Q: What does r2SCAN give for Cr2PdC [#160]?
A: The imaginary dielectric function ε2 (interband only) at 3 eV is 17 and the imaginary dielectric function ε2 (interband only) at 5 eV is 8.5.

Q: What does r2SCAN give for Hf2MnAg [#123]?
A: The imaginary dielectric function ε2 (interband only) at 0.5 eV is 58, the imaginary dielectric function ε2 (interband only) at 0.75 eV is 35, the imaginary dielectric function ε2 (interband only) at 1 eV is 21, the imaginary dielectric function ε2 (interband only) at 1.25 eV is 16, the imaginary dielectric function ε2 (interband only) at 1.5 eV is 20 and the imaginary dielectric function ε2 (interband only) at 2 eV is 17.

Q: What does r²SCAN+rVV10 give for SrMgN [#63]?
A: The imaginary dielectric function ε2 (interband only) at 0.5 eV is 2.2, the imaginary dielectric function ε2 (interband only) at 0.75 eV is 1.2, the imaginary dielectric function ε2 (interband only) at 1 eV is 2.9, the imaginary dielectric function ε2 (interband only) at 1.25 eV is 9.4, the imaginary dielectric function ε2 (interband only) at 1.5 eV is 5.5 and the imaginary dielectric function ε2 (interband only) at 2 eV is 0.52.

Task: estimate the r2SCAN result for YNiIn [#189].
Answer: imaginary dielectric function ε2 (interband only) at 0.5 eV 35, imaginary dielectric function ε2 (interband only) at 0.75 eV 32, imaginary dielectric function ε2 (interband only) at 1 eV 34, imaginary dielectric function ε2 (interband only) at 1.25 eV 21, imaginary dielectric function ε2 (interband only) at 1.5 eV 19 and imaginary dielectric function ε2 (interband only) at 2 eV 18

Task: estimate the r2SCAN result for ZrAu3Al2 [#194].
Answer: imaginary dielectric function ε2 (interband only) at 3 eV 13 and imaginary dielectric function ε2 (interband only) at 5 eV 8.4

Q: What does r2SCAN give for YHfNi2 [#123]?
A: The imaginary dielectric function ε2 (interband only) at 3 eV is 11 and the imaginary dielectric function ε2 (interband only) at 5 eV is 11.

Task: estimate the r2SCAN result for Pd5Au6In [Cmmm].
Answer: imaginary dielectric function ε2 (interband only) at 0.5 eV 68, imaginary dielectric function ε2 (interband only) at 0.75 eV 33, imaginary dielectric function ε2 (interband only) at 1 eV 28, imaginary dielectric function ε2 (interband only) at 1.25 eV 25, imaginary dielectric function ε2 (interband only) at 1.5 eV 19 and imaginary dielectric function ε2 (interband only) at 2 eV 14

Task: estimate the r2SCAN result for Mg3Ag4 [#148].
Answer: imaginary dielectric function ε2 (interband only) at 3 eV 4.2 and imaginary dielectric function ε2 (interband only) at 5 eV 2.7

Q: What does r2SCAN give for Zr6In2N [#225]?
A: The imaginary dielectric function ε2 (interband only) at 3 eV is 15 and the imaginary dielectric function ε2 (interband only) at 5 eV is 8.1.

Task: estimate the r2SCAN result for Rh4PdPt4 [I4/mmm].
Answer: imaginary dielectric function ε2 (interband only) at 0.5 eV 172, imaginary dielectric function ε2 (interband only) at 0.75 eV 112, imaginary dielectric function ε2 (interband only) at 1 eV 69, imaginary dielectric function ε2 (interband only) at 1.25 eV 53, imaginary dielectric function ε2 (interband only) at 1.5 eV 42 and imaginary dielectric function ε2 (interband only) at 2 eV 27

Q: What does r2SCAN give for ScPd2Sb [#59]?
A: The imaginary dielectric function ε2 (interband only) at 0.5 eV is 30, the imaginary dielectric function ε2 (interband only) at 0.75 eV is 26, the imaginary dielectric function ε2 (interband only) at 1 eV is 25, the imaginary dielectric function ε2 (interband only) at 1.25 eV is 26, the imaginary dielectric function ε2 (interband only) at 1.5 eV is 28 and the imaginary dielectric function ε2 (interband only) at 2 eV is 20.

Task: estimate the r2SCAN result for Ag2GaAl6 [Immm].
Answer: imaginary dielectric function ε2 (interband only) at 3 eV 10 and imaginary dielectric function ε2 (interband only) at 5 eV 2.2

Task: estimate the r2SCAN result for YPd2In2 [P21/m].
Answer: imaginary dielectric function ε2 (interband only) at 0.5 eV 42, imaginary dielectric function ε2 (interband only) at 0.75 eV 32, imaginary dielectric function ε2 (interband only) at 1 eV 26, imaginary dielectric function ε2 (interband only) at 1.25 eV 25, imaginary dielectric function ε2 (interband only) at 1.5 eV 24 and imaginary dielectric function ε2 (interband only) at 2 eV 17

Q: What does r2SCAN give for Mg2Cu6As5 [#139]?
A: The imaginary dielectric function ε2 (interband only) at 0.5 eV is 54, the imaginary dielectric function ε2 (interband only) at 0.75 eV is 53, the imaginary dielectric function ε2 (interband only) at 1 eV is 39, the imaginary dielectric function ε2 (interband only) at 1.25 eV is 32, the imaginary dielectric function ε2 (interband only) at 1.5 eV is 18 and the imaginary dielectric function ε2 (interband only) at 2 eV is 8.1.

Q: What does r2SCAN give for Hf2ZrIn [I4/mmm]?
A: The imaginary dielectric function ε2 (interband only) at 0.5 eV is 66, the imaginary dielectric function ε2 (interband only) at 0.75 eV is 50, the imaginary dielectric function ε2 (interband only) at 1 eV is 38, the imaginary dielectric function ε2 (interband only) at 1.25 eV is 28, the imaginary dielectric function ε2 (interband only) at 1.5 eV is 28 and the imaginary dielectric function ε2 (interband only) at 2 eV is 22.

Q: What does r2SCAN give for SrPd4Ga2 [P42/mnm]?
A: The imaginary dielectric function ε2 (interband only) at 0.5 eV is 46, the imaginary dielectric function ε2 (interband only) at 0.75 eV is 41, the imaginary dielectric function ε2 (interband only) at 1 eV is 31, the imaginary dielectric function ε2 (interband only) at 1.25 eV is 26, the imaginary dielectric function ε2 (interband only) at 1.5 eV is 24 and the imaginary dielectric function ε2 (interband only) at 2 eV is 17.

Q: What does r2SCAN give for Y2RuIrAl [Imm2]?
A: The imaginary dielectric function ε2 (interband only) at 0.5 eV is 39, the imaginary dielectric function ε2 (interband only) at 0.75 eV is 49, the imaginary dielectric function ε2 (interband only) at 1 eV is 34, the imaginary dielectric function ε2 (interband only) at 1.25 eV is 24, the imaginary dielectric function ε2 (interband only) at 1.5 eV is 21 and the imaginary dielectric function ε2 (interband only) at 2 eV is 16.

Task: estimate the r2SCAN result for SrNi3Si2 [P63/mmc].
Answer: imaginary dielectric function ε2 (interband only) at 0.5 eV 20, imaginary dielectric function ε2 (interband only) at 0.75 eV 17, imaginary dielectric function ε2 (interband only) at 1 eV 10, imaginary dielectric function ε2 (interband only) at 1.25 eV 12, imaginary dielectric function ε2 (interband only) at 1.5 eV 12 and imaginary dielectric function ε2 (interband only) at 2 eV 10

Task: estimate the r2SCAN result for TaAl3 [#139].
Answer: imaginary dielectric function ε2 (interband only) at 0.5 eV 47, imaginary dielectric function ε2 (interband only) at 0.75 eV 38, imaginary dielectric function ε2 (interband only) at 1 eV 37, imaginary dielectric function ε2 (interband only) at 1.25 eV 35, imaginary dielectric function ε2 (interband only) at 1.5 eV 28 and imaginary dielectric function ε2 (interband only) at 2 eV 22

Task: estimate the r2SCAN result for Sc3RuAl3Si2 [#189].
Answer: imaginary dielectric function ε2 (interband only) at 0.5 eV 21, imaginary dielectric function ε2 (interband only) at 0.75 eV 21, imaginary dielectric function ε2 (interband only) at 1 eV 27, imaginary dielectric function ε2 (interband only) at 1.25 eV 23, imaginary dielectric function ε2 (interband only) at 1.5 eV 20 and imaginary dielectric function ε2 (interband only) at 2 eV 21

Q: What does r2SCAN give for SrFeZnGa2 [#123]?
A: The imaginary dielectric function ε2 (interband only) at 0.5 eV is 19, the imaginary dielectric function ε2 (interband only) at 0.75 eV is 21, the imaginary dielectric function ε2 (interband only) at 1 eV is 17, the imaginary dielectric function ε2 (interband only) at 1.25 eV is 15, the imaginary dielectric function ε2 (interband only) at 1.5 eV is 21 and the imaginary dielectric function ε2 (interband only) at 2 eV is 27.

Q: What does r2SCAN give for Ca2LaAg2Al7 [#166]?
A: The imaginary dielectric function ε2 (interband only) at 0.5 eV is 72, the imaginary dielectric function ε2 (interband only) at 0.75 eV is 40, the imaginary dielectric function ε2 (interband only) at 1 eV is 34, the imaginary dielectric function ε2 (interband only) at 1.25 eV is 31, the imaginary dielectric function ε2 (interband only) at 1.5 eV is 31 and the imaginary dielectric function ε2 (interband only) at 2 eV is 21.

Task: estimate the r2SCAN result for Sc8MgC5 [C2/m].
Answer: imaginary dielectric function ε2 (interband only) at 3 eV 8.5 and imaginary dielectric function ε2 (interband only) at 5 eV 6.1

Q: What does r2SCAN give for Ca2Ga3 [Fdd2]?
A: The imaginary dielectric function ε2 (interband only) at 3 eV is 10 and the imaginary dielectric function ε2 (interband only) at 5 eV is 5.5.